ferroelectric Pca2_1 Hf$_{0.5}$Zr$_{0.5}$O$_2$(111) film sandwiched between Ru(0001) electrodes under short-circuit conditions, 6 cation planes thick, ordered alloy, hcp Ru strained to fit the film, abrupt single-domain model, polarization counted from cubic fluorite, with 1/2 F added for each outermost cation at its top interface, polarized toward the top interface, at the interface that the polarization points toward by r2SCAN+rVV10 (remark: not checked against measurements; the film reconstructed here) => 2D density of O(film)···Ru(electrode) close contacts 8.8 per nm², minimum distance between O in the film and Ru in the electrode 2.04 Å, average contact length d$_{avg}$ from oxygen in the film to ruthenium in the electrode 2.17 Å, 2D density of F(film)···Ru(electrode) close contacts 2.2 per nm², minimum distance between F in the film and Ru in the electrode 2.07 Å, average contact length d$_{avg}$ from fluorine in the film to ruthenium in the electrode 2.07 Å
a shorted capacitor of tetragonal (P4mm) KNbO3 (001) between Ru-ended RuAl(001) electrodes, 17 cation planes thick, ending in KO, CsCl-type RuAl strained to fit the film, abrupt single-domain model, at the interface that the polarization points away from by r2SCAN+rVV10 (remark: not checked against measurements; the electrode is strained by up to 5.8%) => 2D density of O(film)···Ru(electrode) close contacts 6.3 per nm², minimum distance between O in the film and Ru in the electrode 1.91 Å, average contact length d$_{avg}$ from oxygen in the film to ruthenium in the electrode 1.91 Å, 2D density of K(film)···Ru(electrode) close contacts 31.7 per nm², minimum distance between K in the film and Ru in the electrode 2.69 Å, average contact length d$_{avg}$ from potassium in the film to ruthenium in the electrode 3.42 Å
short-circuited thin-film capacitor of (001)-oriented P4mm PbZr$_{0.5}$Ti$_{0.5}$O$_3$ contacted by the RuO$_2$ planes of two SrRuO$_3$(001) electrodes, 17 cation planes thick, ending in PbO, ordered alloy, cubic perovskite SrRuO3 strained to fit the film, abrupt single-domain model, at the interface that the polarization points toward by r2SCAN+rVV10 (remark: not checked against measurements) => 2D density of O(film)···Ru(electrode) close contacts 6.3 per nm², minimum distance between O in the film and Ru in the electrode 2.03 Å, average contact length d$_{avg}$ from oxygen in the film to ruthenium in the electrode 2.08 Å, 2D density of Pb(film)···O(electrode) close contacts 25.2 per nm², minimum distance between Pb in the film and O in the electrode 2.52 Å, average contact length d$_{avg}$ from lead in the film to oxygen in the electrode 2.52 Å
short-circuited RuO$_2$(100)/HfO$_2$(001)/RuO$_2$(100) capacitor with a polar Pca2_1 film and O-terminated electrodes, 8 cation planes thick, rutile RuO2 strained to fit the film, abrupt single-domain model, polarization counted from cubic fluorite, at the interface that the polarization points away from by r2SCAN+rVV10 (remark: not checked against measurements; an electrode reconstructed; the film reconstructed here) => 2D density of O(film)···Ru(electrode) close contacts 7.6 per nm², minimum distance between O in the film and Ru in the electrode 1.82 Å, average contact length d$_{avg}$ from oxygen in the film to ruthenium in the electrode 1.92 Å, 2D density of Hf(film)···O(electrode) close contacts 11.5 per nm², minimum distance between Hf in the film and O in the electrode 2.10 Å, average contact length d$_{avg}$ from hafnium in the film to oxygen in the electrode 2.33 Å
short-circuited thin-film capacitor of (001)-oriented P4mm PbTiO$_3$ contacted by the RuO$_2$ planes of two SrRuO$_3$(001) electrodes, 17 cation planes thick, ending in PbO, cubic perovskite SrRuO3 strained to fit the film, abrupt single-domain model, with Sr in place of all the outermost cations at its top interface, polarized toward the top interface, at the interface that the polarization points toward by r2SCAN+rVV10 (remark: not checked against measurements) => 2D density of O(film)···Ru(electrode) close contacts 6.6 per nm², minimum distance between O in the film and Ru in the electrode 2.07 Å, average contact length d$_{avg}$ from oxygen in the film to ruthenium in the electrode 2.07 Å, 2D density of Sr(film)···O(electrode) close contacts 26.6 per nm², minimum distance between Sr in the film and O in the electrode 2.61 Å, average contact length d$_{avg}$ from strontium in the film to oxygen in the electrode 2.61 Å